With LDA, we obtain for a tantalum substitutional on silver (Ta(Ag)) in AgInSe2 [R-3m] (1 of 13 replaced) (remark: doubtful: it includes the strain energy of another functional's geometry) a substitutional energy of -1.02 eV.
Calculations on S substituting for Se (site 2 of 4) in TiMo3Se4Te4 [P3m1] (1 in 12) with LDA (remark: doubtful: it includes the strain energy of another functional's geometry) yield a substitutional energy of -0.48 eV.
With v2-sregTM, we obtain for the La2InGa (110) surface [Fm-3m] (8.1 Å thick) an E_vac − E_F of 3.43 eV.
With PBEsol, we obtain for a neutral palladium vacancy (V(Pd)) in Ca3Pd4Al4 [I-42m] (supercell of 33 atoms) an electronic density of states near the Fermi level (within about 0.4 eV) of 0.466 states/eV per atom.
With HISS, we obtain for the CuCo2As2O8 (001) surface [P-1] (6.2 Å thick) a calculated energy gap of 4.15 eV.
Calculations on TaGaOBr3Cl [P1] with rev-vdW-DF2 yield an average distance from Br to the nearest atom of 2.569 Å.
With PET-MAD-S 1.6 (machine-learned potential), we obtain for a neutral iridium-on-palladium antisite defect (Ir(Pd)) in Y5Ir4Pd [P4/mmm] (40-atom cell, chemical potentials of the pure elements) a formation enthalpy of 0.23 eV.
Calculations on a neutral titanium vacancy (V(Ti)) (site 1 of 2) in Ti4SnBiN2 [P-6m2] (32-atom cell, chemical potentials of the pure elements) with PBEsol (remark: doubtful) yield a formation enthalpy of 2.06 eV.
With r2SCAN, we obtain for Hf3V3Nb2Co4 [I4/mmm] (remark: doubtful: it relaxed to a cell whose proportions differ from the given one's by over 8%) a net magnetic moment μ of 0.60 μB/atom.
With r2SCAN, we obtain for the MnP-type PtSi (110) surface (6.1 Å thick) a nearest-neighbor distance averaged over all atoms of 2.354 Å, an extent of the slab's atomic coordinates along the surface normal of 5.371 Å and a minimum atomic pair distance r_min of 2.326 Å.
Calculations on the Au3Sn2Bi (010) surface [P2_1/m] (8.4 Å thick) with HSE06 yield a calculated energy gap of 0.00 eV.
Calculations on the (001) surface of Pt8Te [I4/mmm] (7.9 Å film) with r2SCAN yield a nearest-neighbor distance averaged over all atoms of 2.702 Å, an extent of the slab's atomic coordinates along the surface normal of 6.075 Å and a minimum atomic pair distance r_min of 2.575 Å.
With HSE06, we obtain for a neutral cobalt vacancy (V(Co)) in CaCoPdGe2 [I-4m2] (supercell of 25 atoms) an electronic density of states near the Fermi level (within about 0.4 eV) of 0.369 states/eV per atom, a near-E_F spin polarization of 2.81 %, a net spin magnetization integrated over the cell of 6.146 μ_B and a maximum site-projected spin moment of 1.802 μ_B.
Calculations on CrCo5 [Cm] with r2SCAN (remark: doubtful) yield an aggregate compressional wave velocity V_P of 5.936 km/s, a transverse sound velocity v_t of the polycrystalline aggregate of 3.379 km/s and a θ_D from the mean sound velocity of 504.6 K.
Calculations on a neutral Sn vacancy in SnClBr [Pnma] (24-atom cell) with rVV10 yield a calculated gap between the highest occupied and lowest unoccupied levels of 0.978 eV.
With LDA, we obtain for TaCu2Al [P4mm] an electronic density of states near the Fermi level (within about 0.4 eV) of 0.384 states/eV per atom.
With PBEsol, we obtain for a gallium substitutional on zinc (Ga(Zn)) in BaZnSn [P6_3/mmc] (1 of 8 replaced) a substitutional energy of -0.17 eV.
With mTASK, we obtain for HfS2 [R-3m] a m_e* of 0.53 m_e.
With SG4, we obtain for the ScZrS (100) surface [P4/nmm] (5.4 Å thick) a calculated energy gap of 0.00 eV.
With r2SCAN, we obtain for Ba2CuAg3O4 [C2/m] a formation energy of -1.37 eV atom⁻¹.
With r2SCAN, we obtain for a neutral cobalt vacancy (V(Co)) (site 2 of 2) in Co4PtNi3 [Pmma] (32-atom cell, chemical potentials of the pure elements) a formation enthalpy of 1.53 eV.
Calculations on Si20C19Br [P3m1] with B1WC (remark: doubtful) yield a maximum site-projected spin moment of 0.090 μ_B.
With HSE12, we obtain for Pb substituting for Ge (site 1 of 3) in La2Cu3GaGe4 [P-4m2] (1 in 16) an electronic density of states near the Fermi level (within about 0.4 eV) of 0.163 states/eV per atom.
With HSE06+D3(BJ), we obtain for a neutral selenium interstitial (Se(i)) in Zr2Pt3S5Se5 [P3m1] (supercell of 45 atoms) a calculated widest band gap in the vicinity of the Fermi level of 0.473 eV and a calculated gap between the highest occupied and lowest unoccupied levels of 0.473 eV.
With PET-OMat-S (machine-learned potential), we obtain for the SrNi2Ge2 (101) surface [I4/mmm] (7.6 Å thick) a surface energy γ of 0.90 J m-2.
Calculations on a neutral Au-on-Li antisite (next to 4 Ge and 4 Li) in Li2AuGe [F-43m] (32-atom cell) with r2SCAN yield a mean outward NN displacement Δr around the defect of -0.002 Å and a largest displacement of a host atom of 0.087 Å.
Calculations on a bromine substitutional on oxygen (Br(O)) (next to 2 Al and 1 V) in AlVO4 [Pnc2] (1 of 16 replaced) with r2SCAN+D3(BJ)-ATM (remark: doubtful: differences from other cells or methods may come from unequal k-meshes, smearings or other settings) yield a maximum site-projected spin moment of 0.764 μ_B.
With r2SCAN, we obtain for the Au5Ag2In3 (001) surface [C2/c] (5.2 Å thick) an E_vac − E_F of 4.30 eV.
Calculations on a 2D slab of IrSnSe4 [C2/m] (number of layers: 1) with HSE06+D3(BJ) (remark: doubtful: it includes the strain energy of another functional's geometry) yield a formation energy of -0.19 eV atom⁻¹.
With LDA, we obtain for the CrRu2 (001) surface [C2/m] (12.0 Å thick) (remark: doubtful: it includes the strain energy of another functional's geometry) a surface energy γ of 3.77 J m-2.
Calculations on an iron substitutional on platinum (Fe(Pt)) (next to 12 Pt) in CrPt7 [Fm-3m] (3.57% Fe-doped) with PBEsol yield an electronic density of states near the Fermi level (within about 0.4 eV) of 1.204 states/eV per atom, a near-E_F spin polarization of 27.50 %, a net spin magnetization integrated over the cell of 16.8 μ_B and a maximum site-projected spin moment of 3.210 μ_B.
Calculations on the Ca4Ag2ZnGa (11-20) surface [R-3m] (12.8 Å thick) with HSE06 yield an E_vac − E_F of 3.09 eV.